binary-encounter-Bethe (BEB) theory on G0W0 levels//ωB97X-D3(BJ) predicts that gaseous HfF(NH2) (name: amidofluorohafnium) (remark: not checked against measurements; the spin-orbit correction may lower a closed shell slightly too much) has a 50 eV total electron ionisation (EI) cross-section of 9.13 Å², a 70 eV total electron ionisation (EI) cross-section of 9.43 Å², a 100 eV total electron ionisation (EI) cross-section of 9.11 Å², a 200 eV total electron ionisation (EI) cross-section of 7.28 Å², a 500 eV total electron ionisation (EI) cross-section of 4.36 Å² and a 1000 eV total electron ionisation (EI) cross-section of 2.67 Å².

LAK on r2SCAN geometries gives α-Ga2O3 (R-3c) with Ce on 6.25% of the Ga sites (2.6×10²¹ cm⁻³) (periodic array of neutral dopants, at the undoped r2SCAN lattice, no spin-orbit coupling) (remark: not checked against measurements; dopant states pin the Fermi level, so the carrier count is an estimate) a host-core-aligned shift of the valence band maximum (VBM) with doping of -0.064 eV, a fraction of spectral weight preserved at the valence band edge of 79 %, a Ce-projected weight of the valence-band edge of 3.7 %, an exchange splitting of the valence band maximum (minority minus majority spin) of -0.003 eV, a CBM shift upon doping, with host-core alignment of 0.256 eV and a spectral weight retained by the conduction band edge of 77 %.

PBEsol predicts that the band of the scissor of NH2 bonded to Si (3 modes per cell) at the reacting site before the step N-H* + Ru(EtCp)(dmpd) → N-Ru(EtCp)* + Hdmpd (dmpd = 2,4-dimethylpentadienyl) on β-Si3N4(0001) with 6.0 NH2 and 6.0 NH per nm² (1.5 nm² cell) (remark: not checked against measurements) has an IR intensity per cell with the field normal to the surface of 88 km/mol.

PBE0-D3(BJ)//ωB97X-D3(BJ) predicts that HfCl3F + HCl → HfCl4 + HF (gas-phase protonolysis) (remark: the same calculation in ωB97M-V missed its lab check on activation energies; the saddle lies below the separated products) has an enthalpy barrier at 298 K with respect to the free reactants on the singlet potential energy surface of 13.9 kJ/mol.

optB88-vdW//rev-vdW-DF2 predicts that MeCp adsorbed on Si-terminated HfSi(210) (axes b < c < a) (remark: the same calculation in rev-vdW-DF2 missed its lab check) has a formation energy (reference species: CH4(g), H2(g)) of 4.77 eV.

LAK on r2SCAN geometries predicts that an O atom (bonded to 4 Zn; 3.76 Å from the defect) at interstitial H (charge +1; as a hydroxyl; nearest metals Zn at 2.3 Å, Zn at 2.4 Å, Zn at 2.6 Å, Zn at 2.7 Å and Zn at 2.8 Å) in amorphous In-Zn oxide (In:Zn = 1:5) (remark: such values missed their lab check; a learned potential made the glass; includes a lasting rearrangement of the glass) has a C_Q(¹⁷O) of -2.01 MHz.

r2SCAN+rVV10//rev-vdW-DF2 predicts that Al(CH3)2(Cp)* ⟶ Al(CH3)2* + (Cp)* on Al/Ir-terminated IrAl (110) (remark: the same calculation in rev-vdW-DF2 missed its lab check; an adsorbate's ring lies on the surface, and has nearly left its metal) has an ETS − EIS, with the adsorbed reactant as initial state of 0.69 eV.

r2SCAN+rVV10 predicts that an O atom (in CO; bonded to C, and to 3 Ti of the surface) of the adsorbed product of the step CoCp(CO)2 → Co(C5H5)(CO)* + CO* on bare Ti(0001) slab (surface coverage 0.84 nm⁻²) (remark: the product may have lower forms) has an O-C bond distance of 1.37 angstrom, a min. O-Ti bond length (to surface) of 2.07 angstrom, a longest adsorbate–surface O–Ti bond of 2.13 angstrom and a height relative to the topmost heavy atom of the surface before adsorption of 1.2 angstrom.

HSE06 gives a substitutional arsenic impurity next to hydrogen in an interstitial position in cubic diamond (carbon) (net magnetization 1 μB (q = +1), 0 μB (q = 0), metastable geometry for q = +1) (remark: the pair isn't bound at some charges; such barriers missed their lab check, and real ones can be far lower) a Marcus barrier for hole capture in charge state 0 of 1.34 eV.

r2SCAN on HSE06 geometries gives magnesium-site technetium in B1 magnesia (charge +3, spin 1, about D4h symmetry, nucleus: O with 6 Mg at 2.04 to 2.14 Å, 4.67 Å from the atom with the most spin, mean of 8 alike) (remark: in a test radical the isotropic part was over 25% off the all-electron value) a ¹⁷O isotropic hyperfine coupling constant of -0.26 MHz and a ¹⁷O dipolar hyperfine coupling T (A∥ = a_iso + 2T) of -0.21 MHz.

r2SCAN predicts that an In atom (with a share of the trapped electrons; neighbours O at 2.07, 2.12, 2.14 and 2.16 Å; nearest metal In at 3.02 Å; 1.91 Å from the defect) at an O vacancy (charge 0; the missing O was bonded to 2 In and 2 Zn; nearest metals In at 1.8 Å, In at 1.9 Å, Zn at 2.0 Å, Zn at 2.6 Å and Ga at 3.7 Å) in amorphous In-Ga-Zn-O (In:Ga:Zn = 5:1:6) (remark: a learned potential made the glass) has a sphere-projected s population difference for the same atom (defective minus defect-free) of 0.05.

r2SCAN+rVV10 gives the band of the symmetric C-H stretch of CH3 bonded to N (5 modes per cell) at the reacting site after the step Hf-O-H* + Zr(NMe2)4 → Hf-O-Zr(NMe2)3* + HNMe2 (earlier: HfCl4 binds at O-H and loses Cl as HCl, then H2O replaces the grafted group's Cl with OH, releasing HCl (three times)) on low-cristobalite SiO2(101) (single-silanol coverage: 4.9 nm⁻²) (A_cell = 1.6 nm²) (remark: the product may have lower forms) an average bond length for the stretching mode of 1.101 angstrom and a bond-parallel Cartesian force constant k∥ between the two bonded atoms of 27.3 eV/Å².

RPBE predicts that Zn2 cluster on Mo(110) (prior to any reaction with the substrate) (remark: the same calculation in r2SCAN+rVV10 missed its lab check) has an energy difference between heaped or upright and flat-lying structures (former minus latter) of 0.93 eV.

HSE06 gives yttrium-site zirconium in cubic yttria (0 charge state, spin-1/2, at the Y site with 6 O neighbors at an average distance of 2.28 Å, near-C3 symmetry) a total spin-up minus spin-down population of the O atoms of 0.35 electrons, a total spin-up minus spin-down population of the Y atoms of 0.18 electrons and a total spin-up minus spin-down population of the Zr atoms of 0.47 electrons.

optB88-vdW on rev-vdW-DF2 geometries predicts that an ordered monolayer of the amine C8H19N (R-NH2 → RNH2*, R = octyl) on bare Ir(111) (4.49 molecules per nm², 2 per cell) (remark: not checked against measurements; noisy by about 0.05 eV) has a substrate work function before coating of 5.77 eV.

r2SCAN on r2SCAN+rVV10 geometries predicts that intact adsorbed CO on bare m-ZrO2(-111) surface (surface coverage 0.75 nm⁻²) has a change in vacuum level on adsorption (after minus before) of -0.15 eV.

LAK on r2SCAN geometries gives the O atom (of those within 4 Å) whose 1s level changes most at an O vacancy (charge 0) in amorphous In-Ga-Zn oxide (In:Ga:Zn = 3:1:1) (remark: such values missed their lab check; a learned potential made the glass; some sites may ionize in a larger cell; some sites aren't minima in HSE06; some sites include a lasting rearrangement of the glass) a mean magnitude of the nuclear quadrupole coupling constant C_Q of ¹⁷O over the 6 sites bonded to 3 In of 4.57 MHz, a 4-site mean of the magnitude of C_Q = eQV_zz/h for O-17 bound to 3 In and 1 Ga of 2.39 MHz and a mean ¹⁷O abs(C_Q), 3 sites bonded to 1 In, 1 Ga and 2 Zn of 2.68 MHz.

r2SCAN+rVV10 gives a C atom (bonded to 3 H and C; one of 4 alike) of intact adsorbed SiH2(NEt2)2 on bare Ru(0001) slab (surface coverage 0.63 nm⁻²) (remark: at best metastable, as a reacted form is lower) a minimum bond distance r_min(C–H) of 1.09 angstrom, a longest C–H bond length of 1.10 angstrom, a d_C-C of 1.52 angstrom and a height relative to the topmost heavy atom of the surface before adsorption of 3.2 angstrom.

ωB97M-V/SMD//B3LYP-D4 gives the aqueous cleavage of the Si-As bond of SiH2(OH)-AsH2 (a cluster model of arsenic-doped silicon) by HF2⁻ with NH4⁺ (3 additional explicit water molecules, 1 M preassociated etchant, associative pathway) (remark: this method missed its lab check; the change with temperature is unreliable) a Gibbs energy of activation at 80 °C taken as the largest increase from the reactants or any preceding minimum of 61.4 kJ/mol and a lg(k/s⁻¹) per bond from Eyring theory at 80 °C and c(preassociated etchant) = 1 mol/L of 3.8.

r2SCAN+rVV10//rev-vdW-DF2 gives *CH3N(CH3)CHCH2 → *N(CH3)2 + *CH2CH on the Al-terminated (100) facet of NiAl (remark: the same calculation in rev-vdW-DF2 missed its lab check) an ETS − EIS, with the adsorbed reactant as initial state of 1.06 eV and an Ea,app (from the gas-phase reactant) of -1.58 eV.

rev-vdW-DF2 predicts that SiH3N(CH3)2* → N(CH3)2* + SiH3* on Si/Ti-terminated Ti5Si3(0001) (remark: this method missed its lab check; the program warned about an electronic state; it probably has a faster way to split) has an ETS − EIS, with the adsorbed reactant as initial state of 0.60 eV and an Ea,app (from the gas-phase reactant) of -2.44 eV.

HSE06 predicts that Ti on Hf's site next to interstitial O in monoclinic HfO2 (P21/c) (charge -1, spin 1/2, about C1 symmetry, nucleus: O with 2 O at 2.03 to 2.30 Å and 3 Hf at 2.12 to 2.32 Å, part of the defect and with the most spin) (remark: this charge is never the stable one) has a local p-channel spin population (PAW-sphere projection) of 0.508 electrons.

r2SCAN+rVV10 with HSE06 band edges predicts that titanium in an interstitial position in ordered AlSb0.75As0.25 (P-43m) (alloy with ordered site occupancies) (remark: a lower state may be missing; spin-orbit coupling matters here, and is left out; less sure for a partly filled d or f shell) has an E(2+/+) - E_VBM of 0.38 eV and an E_CBM - E(2+/+) of 1.05 eV.

r2SCAN+rVV10 predicts that a parallel bilayer of GeI2 with its upper layer shifted 5/12 of the cell's long diagonal from AbC CaB stacking (lateral sites named A, B, C from below, anions in upper case, cations in lower case, AbC AbC at 1/3) (remark: not checked against measurements) has an E − E(AbC AbC) of 9.15 meV per unit cell and a vertical separation between the closest atomic planes of neighboring layers of 3.502 angstrom.

optB88-vdW//rev-vdW-DF2 predicts that (CH3)3CNH2 adsorbed on Rh(111) precovered with 9.9 F per nm² (1.01 nm² cell) (remark: the same calculation in rev-vdW-DF2 missed its lab check on clean surfaces) has an adsorption energy E_ads (negative = bound) of -2.53 eV and a change in adsorption energy relative to the clean surface (positive = weaker binding) of -1.02 eV.

r2SCAN with HSE06 band edges gives indium-site iridium in ordered In0.125Al0.875N (Cm) (alloy with ordered site occupancies) a max. stable charge state q of 2 e and a lowest stable defect charge state of -2 e.

PBE0-D3(BJ)/SMD//B3LYP-D4 predicts that the aqueous cleavage of the Si-O bond of Si(OH)2-O in the ring Si(OH)2O(SiH2O)3 (a cluster model of SiO2) by HF2⁻ with NH4⁺ (microsolvated by 3 additional H2O, c(preassociated etchant) = 1 mol/L, competing associative path, not the lowest path found) (remark: this method missed its lab check) has a Gibbs energy of activation at 25 °C taken as the largest increase from the reactants or any preceding minimum of 51.9 kJ/mol.

HSE06 predicts that a near-interface Si vacancy in SiO2/Si0.5Ge0.5(001) with the Si0.5Ge0.5 strained to match Si (d_int = 4.9 Å in Si0.5Ge0.5 (interface #1), 1NN shell: 2 Ge, 2 Si) (remark: one site in one model; this method missed its lab check) has an isotropic Si-29 hyperfine coupling constant of the atom with the largest spin density, charge state -1 of -465.2 MHz.

RPBE//rev-vdW-DF2 predicts that the deposition of Mo5Si3(s) from 5 Mo(CO)6(g) and one Si3H8(g) with release of 30 CO(g) and 4 H2(g) (remark: this method missed its lab check, putting depositions too far uphill) has a reaction energy from total electronic energies of 19.45 eV, a thermodynamic driving force as ΔG of reaction at 200 °C, each gas at 1 bar of -0.77 eV, a thermodynamic driving force as ΔG of reaction at 300 °C, each gas at 1 bar of -4.61 eV and a thermodynamic driving force as ΔG of reaction at 400 °C, each gas at 1 bar of -8.39 eV.

r2SCAN predicts that oxygen-site carbon next to hafnium-site tungsten in ordered Hf0.5Zr0.5O2 (Pc) (ordered alloy, lowest-energy configuration for each charge state) (remark: the supercell may bias an open shell's anisotropy; not checked against measurements) has a linear strain dependence of the formation energy under in-plane biaxial tension on (001), defect charge -1, Fermi level pinned at the valence band edge of -75 meV/% and a dE^f/dε under [100] uniaxial tension, charge state -1, EF = EV of -9 meV/%.

HSE06 ΔSCF gives a Si atom (bonded to 1 O at 1.67 Å, 1 C at 1.86 Å, 1 Si at 2.32 Å and 1 Ge at 2.33 Å; bonded to the added C; 0.7 Å into the Si0.75Ge0.25 from the Si0.75Ge0.25/SiO2 interface at the channel's upper face) at a Si dangling bond (backed by one Ge, one O and one Si) with added CH3 (charge 0; 0.2 Å into the amorphous SiO2 from the Si0.75Ge0.25/SiO2 interface at the channel's upper face) in a stack of HfO2/SiO2/strained-Si0.75Ge0.25(001) stack (Si in-plane lattice parameter) (remark: atoms' shifts narrowly missed their lab check; one small model of the interface; the alloy is an ordered stand-in; the frozen core made Si's shifts 12% too large in test molecules) a defect-induced shift in the Si 2p binding energy of the same atom of -0.06 eV.

RPBE + transition-state theory with a kT/h prefactor gives Si• with Ge, O and Si back bonds near the interface of HfO2/SiO2 on Si0.5Ge0.5(001) coherently strained to Si (0.4 Å into the Si0.5Ge0.5 from interface 4, the lower (001) face of Si0.5Ge0.5 against SiO2, total charge 0, reaction: Si-H + HF → Si-F + H2) (remark: one path at one site in one model; not checked against measurements) a log10 of the ZPE-corrected forward rate constant in s⁻¹ at 125 °C of -3.8, a log10 of the ZPE-corrected forward rate constant in s⁻¹ at 400 °C of 3.3, a log10 of the ZPE-corrected reverse rate constant in s⁻¹ at 125 °C of -16.7 and a log10 of the ZPE-corrected reverse rate constant in s⁻¹ at 400 °C of -4.4.